r2SCAN+rVV10 run on α-cristobalite SiO2(101) with 4.9 single silanols per nm², Hf atom (in C8H19HfN2O2; bonded to 2 N and 2 O, and to 2 O of the surface) of the adsorbed product of the step O-Hf(NEtMe)3* + AcOH → O-Hf(NEtMe)2(OAc)* + HNEtMe (earlier: Hf(NEtMe)4 binds at O-H and loses NEtMe as HNEtMe), coverage 0.61 per nm² (remark: the product may have lower forms) finished: height above the adsorbate-free surface's top heavy atom = 1.4 Å
r2SCAN+rVV10 run on bare RuAl(110) surface, C atom (bonded to 3 C and Ru; C-C 1.41 to 1.49 Å, C-Ru 2.28 Å) of intact adsorbed (2,4-dimethylpentadienyl)(ethylcyclopentadienyl)ruthenium, surface coverage 1.00 nm⁻² (remark: partly dissociated, with a bond stretched by over 18%) finished: height above the adsorbate-free surface's top heavy atom = 3.1 Å
r2SCAN+rVV10 run on bare (0001)-oriented β-Si₃N₄ surface, F atom (in C2F3; bonded to C; F-C 1.37 Å; one of 2 alike) of reacted hexafluorobutadiene (split into C2F3 (on N and Si), C2F2 (on N and Si) and F (on Si)), surface coverage 0.67 nm⁻² (remark: the surface is metastable, as it has a lower form; other products may be lower) finished: height above the adsorbate-free surface's top heavy atom = 2.2 Å
r2SCAN+rVV10 run on fluorinated monoclinic HfO₂(001) with 7.6 × 10¹⁴ bridging F atoms/cm², F atom (in F5Mo; bonded to Mo; F-Mo 1.81 Å; one of 3 alike) of reacted MoF6 (split into F5Mo (on Hf and O) and F (on Hf)), surface coverage 0.95 nm⁻² (remark: one of several forms of this termination; the surface is metastable, as it has a lower form; other products may be lower) finished: height above the adsorbate-free surface's top heavy atom = 2.1 Å
r2SCAN+rVV10 run on bare Ir(111) surface, O atom (in C10H9Co2O4; bonded to C; O-C 1.17 Å; one of 2 alike) of reacted dicobalt hexacarbonyl tert-butylacetylene (split into C10H9Co2O4 (on Ir), 2 × CO (on Ir) and H (on Ir)), surface coverage 0.63 nm⁻² (remark: other products may be lower) finished: height above the adsorbate-free surface's top heavy atom = 2.9 Å
r2SCAN+rVV10 run on bare MgO(100) surface, O atom (bonded to C; O-C 1.15 Å) of intact adsorbed Mo(CO)6, surface coverage 0.71 nm⁻² (remark: a bond of the surface opens) finished: height above the adsorbate-free surface's top heavy atom = 6.0 Å
r2SCAN+rVV10 run on clean (100) surface of germanium with p(2×2) ordering of buckled dimers, Cl atom (in Cl5Si2; bonded to Si; Cl-Si 2.07 Å; one of 4 alike) of reacted Si2Cl6 (split into Cl5Si2 (on Ge) and Cl (on Ge)), surface coverage 0.78 nm⁻² (remark: other products may be lower) finished: height above the adsorbate-free surface's top heavy atom = 1.4 Å
r2SCAN+rVV10 run on bare Pt(111), C atom (in C5O5W; bonded to O and W; C-O 1.13 Å, C-W 2.04 Å) of the adsorbed product of the step W(CO)6 → W(CO)5* + CO*, coverage 0.94 per nm² (remark: the program warned about the relaxation's electronic state; the product may have lower forms) finished: height above the adsorbate-free surface's top heavy atom = 4.1 Å
r2SCAN+rVV10 run on pristine C54 TiSi₂(001), C atom (in C6O5W; bonded to O and W; C-O 1.18 Å, C-W 1.99 Å; one of 3 alike) of reacted W(CO)6 (split into C6O5W (on Si and Ti) and O (on Si and Ti)), surface coverage 0.64 nm⁻² (remark: the thin slab distorts; the surface is metastable, as it has a lower form; other products may be lower) finished: height above the adsorbate-free surface's top heavy atom = 2.5 Å
r2SCAN+rVV10 run on bare Mo(110) surface, C atom (bonded to H, 2 C and Ru; one of 4 alike) of intact adsorbed Ru(EtCp)2, surface coverage 0.89 nm⁻² (remark: partly dissociated, with a bond stretched by over 18%) finished: height above the adsorbate-free surface's top heavy atom = 4.3 Å